Simulation summary

harmonic transition-state theory on optB88-vdW//rev-vdW-DF2 gives MoO<sub>2</sub>Cl* dissociation into MoO<sub>2</sub>* and Cl* on Si-terminated Mo<sub>3</sub>Si(110) with 8.9 preadsorbed O atoms per nm² (slab cell with a surface area of 1.35 nm²) (remark: the same calculation in rev-vdW-DF2 missed its lab check on clean surfaces' barriers; the surface itself rearranges; the layer rearranges into a higher form than its reference, and a lower one may exist; the layer has a lower arrangement that the search missed) a log10 of the rate constant of the forward reaction in s⁻¹ at 200 °C of 1.9, a log10 of the rate constant of the forward reaction in s⁻¹ at 300 °C of 3.7 and a log10 of the rate constant of the forward reaction in s⁻¹ at 400 °C of 5.0.
harmonic transition-state theory on rev-vdW-DF2 predicts that the reaction Ni(iPr-dad)* + O* → Ni* + CH3CH(CH3)NCH(O)CHNCH(CH3)CH3* on Ni(111) (iPr-dad: 1,4-diisopropyl-1,4-diazabutadiene) (remark: this method missed its lab check on barriers; the saddle is only one stage's, and another may be higher; DFT didn't follow the whole path) has a log10 of the forward rate constant in s⁻¹ at 200 °C, per site at unit coverages of -5.7, a log10 of the forward rate constant in s⁻¹ at 300 °C, per site at unit coverages of -2.4, a log10 of the forward rate constant in s⁻¹ at 400 °C, per site at unit coverages of 0.0 and a log10 of the reverse rate coefficient in s⁻¹ per surface site at 300 °C, for unit coverages of the reacting species of 10.8.
harmonic transition-state theory on RPBE//rev-vdW-DF2 predicts that the reaction Al(dmap)I* → AlI* + dmap* on Al-terminated Ni2Al3(10-11) (dmap: 1-dimethylamino-2-propoxide) (remark: DFT didn't follow the whole path) has a log10 of the rate constant of the forward reaction in s⁻¹ at 200 °C of 5.5, a log10 of the rate constant of the forward reaction in s⁻¹ at 300 °C of 6.8, a log10 of the rate constant of the forward reaction in s⁻¹ at 400 °C of 7.8 and a log10 of the reverse rate coefficient in s⁻¹ per surface site at 300 °C, for unit coverages of the reacting species of 4.8.
harmonic transition-state theory on r²SCAN+rVV10//rev-vdW-DF2 predicts that the reaction SiH2Br* → SiH2* + Br* on Si-terminated Mo5Si3(110) (remark: the same calculation in rev-vdW-DF2 missed its lab check on barriers) has a log10 of the rate constant of the forward reaction in s⁻¹ at 200 °C of 4.4, a log10 of the rate constant of the forward reaction in s⁻¹ at 300 °C of 5.8, a log10 of the rate constant of the forward reaction in s⁻¹ at 400 °C of 6.9 and a log10 of the reverse rate coefficient in s⁻¹ per surface site at 300 °C, for unit coverages of the reacting species of 3.2.
harmonic transition-state theory on RPBE//rev-vdW-DF2 predicts that SiH<sub>3</sub>N(CH<sub>3</sub>)<sub>2</sub>(ads) → N(CH<sub>3</sub>)<sub>2</sub>(ads) + SiH<sub>3</sub>(ads) on Si-terminated WSi<sub>2</sub>(112) (tetragonal phase) precovered with 9.6×10¹⁴ CO per cm² (slab cell with a surface area of 1.24 nm²) (remark: the surface itself rearranges; the layer rearranges into a lower form than its reference; an adsorbed state may be short-lived; the layer has a lower arrangement that the search missed; counts from the reactant's rearranged layer; the top may be too high, as its layer is in a higher form than the reactant's; the search may have missed a lower arrangement of the layer; may include a further rebuilding of the surface; the layer is metastable; may be too fast, as any rise to the separated fragments isn't counted; the reactant is unbound in this method, so this means little) has a log10 of the rate constant of the forward reaction in s⁻¹ at 200 °C of -8.0, a log10 of the rate constant of the forward reaction in s⁻¹ at 300 °C of -4.6 and a log10 of the rate constant of the forward reaction in s⁻¹ at 400 °C of -2.3.
harmonic transition-state theory on rev-vdW-DF2 predicts that the reaction CuI* + Al* → AlI* + Cu* on Al/Cu-terminated η2-CuAl(001) (axes b < c < a) (remark: this method missed its lab check on barriers) has a log10 of the forward rate constant in s⁻¹ at 200 °C, per site at unit coverages of 6.0, a log10 of the forward rate constant in s⁻¹ at 300 °C, per site at unit coverages of 7.1, a log10 of the forward rate constant in s⁻¹ at 400 °C, per site at unit coverages of 7.9 and a log10 of the reverse rate coefficient in s⁻¹ per surface site at 300 °C, for unit coverages of the reacting species of 10.8.
harmonic transition-state theory on optB88-vdW//rev-vdW-DF2 gives the reaction Ru(CH<sub>2</sub>CHCHCH<sub>2</sub>)(CO)<sub>3</sub>* + O* → Ru(CH<sub>2</sub>CHCHCH<sub>2</sub>)(CO)<sub>2</sub>* + CO<sub>2</sub>* on the Ru(0001) surface (remark: the same calculation in rev-vdW-DF2 missed its lab check on barriers; a ligand is bound by another atom than usual; the saddle is only one stage's, and another may be higher; DFT didn't follow the whole path) a log10 of the forward rate constant in s⁻¹ at 200 °C, per site at unit coverages of -10.1, a log10 of the forward rate constant in s⁻¹ at 300 °C, per site at unit coverages of -6.0 and a log10 of the forward rate constant in s⁻¹ at 400 °C, per site at unit coverages of -3.1.
harmonic transition-state theory on r²SCAN+rVV10//rev-vdW-DF2 predicts that PCH<sub>3</sub>* → CH<sub>3</sub>* + P* on θ-CuAl<sub>2</sub>(101) (Al/Cu-terminated) (remark: the same calculation in rev-vdW-DF2 missed its lab check on barriers) has a log10 of the rate constant of the forward reaction in s⁻¹ at 200 °C of -0.4, a log10 of the rate constant of the forward reaction in s⁻¹ at 300 °C of 1.9, a log10 of the rate constant of the forward reaction in s⁻¹ at 400 °C of 3.5 and a log10 of the reverse rate coefficient in s⁻¹ per surface site at 300 °C, for unit coverages of the reacting species of -0.3.